First-principles data

1. VRuCoSi3 in R3m: HISS calculated band gap 0.0 eV
2. Ba2Cu3P in Pmm2, on the lattice of Ba2Pd3P: MS0 density of states within about 0.2 eV of the Fermi level 0.415 states/eV per atom
3. SnGeSi in P-3m1, +3% biaxial strain in the (0001) plane: HSEsol density of states within about 0.2 eV of the Fermi level 0.030 states/eV per atom
4. ordered CdBr₁.₅Cl₁.₅ in C2, No. 5, at 1.5 GPa: DFT (PBEsol) static permittivity 8
5. TaTi2S5Se in P3m1: PBEsol+DMFT largest lasting moment of a d shell in the paramagnet 0.068 μB, largest instantaneous moment of a d shell 1.474 μB, mass enhancement of the quasiparticles 1.001
6. Mg₂ScZn₆ in P6/mmm, No. 191: vdW-DF density of states within about 0.2 eV of the Fermi level 0.498 states/eV per atom
7. FeCuC5N6O in I4mm: DSH largest spin moment on one atom 1.124 μB
8. CoGe in Pnma, No. 62, (010) in-plane biaxial strain of -3%: PET-OMAD-S (machine-learned potential) lowest optical phonon at the zone centre (negative if imaginary) 101.7 cm⁻¹
9. CaGa₂SiN₄ in I4̄2m, No. 121: DFT (r2SCAN) mean electron mass 0.24 electron masses
10. RuPt₃ in Pmmm, No. 47: PET-OMAD-S (machine-learned potential) (remark: without LO-TO splitting) top optical phonon 200 cm⁻¹
11. Nb₃V₂Cr in Cmmm, No. 65, (001) in-plane biaxial strain of +3.6%: DFT (r2SCAN) (remark: without LO-TO splitting) top optical phonon 254 cm⁻¹
12. BeCdSn₂Sb₄ in I4̄2m, No. 121: MACE-MPA-0 (machine-learned potential) volume 32 Å³ per atom
13. MgGa₂GeN₄ in I4̄2m, No. 121, -0.5% axial strain in the [001] direction: PBEsol+D3(BJ) calculated smallest direct gap 2.156 eV
14. 1T-HfTe₂: rSCAN density of states within about 0.2 eV of the Fermi level 0.165 states/eV per atom, mean Fermi velocity 3.668 10⁵ m/s
15. CdBeSe₂ in Cm, No. 8: DFT (r2SCAN) calculated band gap 2.0 eV
16. NaCdAs in P6̄m2, No. 187: PET-MAD-S 1.6 (machine-learned potential) shear modulus (Hill average) 7.80 GPa, Young's modulus (Hill average) 21.77 GPa, elastic constant C11 94.04 GPa, elastic constant C12 61.78 GPa, elastic constant C13 6.14 GPa, elastic constant C33 37.96 GPa
17. ZrVW₂ in P4/mmm, No. 123, lattice parameters set to NbVW₂ values: PBEsol+DMFT largest lasting moment of a d shell in the paramagnet 0.138 μB, largest instantaneous moment of a d shell 1.767 μB, mass enhancement of the quasiparticles 1.057
18. LaInF₆ in Fm3̄m, No. 225: DFT (PBEsol) (remark: without LO-TO splitting) top optical phonon 580 cm⁻¹
19. Ta10MoW in C2/m: PET-MAD-S 1.6 (machine-learned potential) energy of formation 0.0 eV per atom
20. KNa2Au3SbP in R3m, -1.6% biaxial strain in the (0001) plane: r2SCAN+rVV10 energy relative to the unstrained cell 2.586 meV/atom, mean in-plane stress, positive in tension -1.099 GPa
21. ordered Mg₀.₄Cd₀.₄Zn₀.₂S in Cm, No. 8: PBE0+SOC volume 23 Å³ per atom
22. TiTaNbIr in F4̄3m, No. 216, (001) in-plane biaxial strain of -0.5%: r2SCAN+SOC density of states within about 0.2 eV of the Fermi level 0.722 states/eV per atom, mean Fermi velocity 3.644 10⁵ m/s, energy relative to the unstrained cell 0.926 meV/atom, mean in-plane stress, positive in tension -1.887 GPa
23. ordered Ga₀.₅Al₀.₅P in P4̄m2, No. 115, (110) in-plane biaxial strain of -0.8%: PET-OMat-S (machine-learned potential) energy relative to the unstrained cell 1.119 meV/atom, mean in-plane stress, positive in tension -1.069 GPa
24. LaNiZnGa₂ in I4̄m2, No. 119: MACE-MPA-0 (machine-learned potential) energy of formation -0.5 eV per atom
25. MnPd2In in Fm-3m, -1.5% biaxial strain in the (001) plane: DFT (r2SCAN) (remark: without LO-TO splitting) top optical phonon 186 cm⁻¹
26. CaMgNb₂B₈ in Immm, No. 71: PET-OMat-S (machine-learned potential) (remark: without LO-TO splitting) top optical phonon 815 cm⁻¹
27. Ba₂Cu₃Ag in Cm, No. 8: HSEsol volume 26 Å³ per atom
28. ordered Sc₀.₂Ga₀.₄Al₀.₄N in R3m, No. 160, (0001) in-plane biaxial strain of +0.5%: DFT (PBEsol) volume 12 Å³ per atom
29. YAlO₃ in P3m1, No. 156, (0001) in-plane biaxial strain of -3%: DFT (r2SCAN) energy relative to the unstrained cell 24.04 meV/atom, mean in-plane stress, positive in tension -10.68 GPa
30. K2CuIrH6 in P-3m1, -0.5% biaxial strain in the (0001) plane: MACE-MPA-0+D3(BJ) (machine-learned potential) volume 13 Å³ per atom
31. Li₂ReCl₆ in R3̄, No. 148: r2SCAN+D3(BJ) (remark: without LO-TO splitting) top optical phonon 345 cm⁻¹
32. LiCdAlTe3 in Cm: GAM (remark: without LO-TO splitting) top optical phonon 308 cm⁻¹